According to r²SCAN, the (101) surface of YRuB2 (Pnma) (ending in YRu over Y) has an out-of-plane displacement of outer yttrium atoms (positive away from the slab centre) of 0.00 angstrom and an out-of-plane displacement of outer ruthenium atoms (positive away from the slab centre) of -0.29 angstrom.

According to r2SCAN+rVV10, Ba$_{5}$Bi$_{3}$ (10-11) (P6$_{3}$/mcm, No. 193) (top layer a half layer of Ba, then Bi, Ba, BaBi, Ba, Bi, 2 Ba and Bi) has an out-of-plane displacement of outer barium atoms (positive away from the slab centre) of -0.49 angstrom.

According to r²SCAN, the (001) surface of BaMg2Pt2 (I4/mmm) (ending in half a plane of Ba over Pt) has an out-of-plane displacement of outer barium atoms (positive away from the slab centre) of -0.21 angstrom.

According to r²SCAN, Chevrel-phase DyMo$_{6}$S$_{8}$ (01-12) (top layer S, then a half layer of S and Mo) has an out-of-plane displacement of outer sulfur atoms (positive away from the slab centre) of 0.12 angstrom.